ZrSiO4 [I41/amd], vacancy of Si, charge -3, spin 1/2, about Cs symmetry, nucleus: Si with 4 O at 1.62 to 1.63 Å, 3.74 Å from the atom with the most spin
functional: r2SCAN on HSE06 geometries
remark: this charge is never the stable one
Voronoi spin population of the atom: 0.010 electrons

elemental silicon-I, point defect Y<sub>i</sub>, charge 0, spin 3/2, about Td symmetry, nucleus: Si with 4 Si at 2.30 to 2.50 Å and 1 Y at 2.57 Å, 2.57 Å from the atom with the most spin, mean of 4 alike
functional: r2SCAN on HSE06 geometries
remark: the ground state is unsure; probably depends on the cell's size
Voronoi spin population of the atom: 0.058 electrons

β-Si3N4 [P63/m], O on N's site next to interstitial O, charge 0, spin 1/2, on the N site with 3 Si at a mean 1.73 Å, about Cs symmetry, nucleus: Si with 1 O at 1.64 Å and 3 N at 1.71 to 1.73 Å, part of the defect, 1.64 Å from the atom with the most spin
functional: r2SCAN on HSE06 geometries
Voronoi spin population of the atom: -0.010 electrons

monoclinic HfO2 [P21/c], C on O's site next to N on O's site, charge +2, spin 1/2, on the O site with 3 Hf at a mean 2.08 Å and the O site with 3 Hf at a mean 2.08 Å, about C1 symmetry, nucleus: C with 1 N at 1.24 Å and 2 Hf at 2.27 to 2.38 Å, part of the defect and with the most spin
functional: r2SCAN on HSE06 geometries
Voronoi spin population of the atom: 0.405 electrons

4H-carborundum, nearest-neighbor V<sub>C</sub>–P<sub>C</sub> pair, 4H polytype, charge +2, spin 1/2, on the quasi-cubic site of C and the quasi-cubic site of C, about C1 symmetry, nucleus: Si with 3 C at 1.84 to 1.88 Å, 3.23 Å from the atom with the most spin
functional: DFT-HSE06
Voronoi spin population of the atom: 0.185 electrons
atomic s spin population ρ<sub>s</sub> (PAW sphere): 0.011 electrons
p-orbital spin population in the atom's PAW sphere: 0.059 electrons
d contribution to the site's PAW-sphere spin magnetisation: 0.005 electrons

sinoite (disilicon dinitride oxide), nearest-neighbor V<sub>O</sub>–N<sub>O</sub> pair, charge 0, spin 1/2, about Cs symmetry, nucleus: Si with 4 N at 1.69 to 1.73 Å, 1.69 Å from the atom with the most spin, mean of 2 alike
functional: r2SCAN on HSE06 geometries
Voronoi spin population of the atom: -0.003 electrons

α-quartz SiO2 [P3221], C on O's site next to interstitial Cu, charge +1, spin 1, about C1 symmetry, nucleus: Si with 3 O at 1.60 to 1.68 Å and 1 C at 1.79 Å, 1.79 Å from the atom with the most spin
functional: r2SCAN on HSE06 geometries
remark: the ground state is unsure
Voronoi spin population of the atom: 0.024 electrons

corundum (aluminum(III) oxide), nearest-neighbor H<sub>i</sub>–C<sub>O</sub> pair, charge 0, spin 1/2, about C1 symmetry, nucleus: C with 1 H at 1.09 Å and 4 Al at 1.96 to 2.08 Å, part of the defect and with the most spin
functional: r2SCAN on HSE06 geometries
Voronoi spin population of the atom: 0.656 electrons

zinc-blende SiGe, point defect Fe<sub>i</sub>, an ordered alloy, charge 0, spin 1, about Td symmetry, nucleus: Si with 4 Ge at 2.40 Å, 9.9 Å from the atom with the most spin, mean of 12 alike
functional: r2SCAN on HSE06 geometries
Voronoi spin population of the atom: 0.000 electrons

zinc-blende indium monophosphide [No. 216], point defect In<sub>i</sub>, charge +2, spin 1/2, about Td symmetry, nucleus: In with 4 P at 2.62 Å and 6 In at 3.14 Å, part of the defect and with the most spin
functional: DD-PBE0 on HSE06 geometries
Voronoi spin population of the atom: 0.221 electrons